First-principles data

formula; case; method; remark; ²⁹Si Fermi contact term [MHz]; anisotropic HF interaction constant b for ²⁹Si (defined by A∥ = a + 2b) [MHz]
c-Si; Ge-Fe pair (Ge_Si–Fe_i), charge +1, spin 3/2, about Cs symmetry, nucleus: Si with 3 Si at 2.35 Å and 1 Ge at 2.39 Å, 4.62 Å from the atom with the most spin; HSE; the isotropic part lacks core polarization; -2.91; -0.41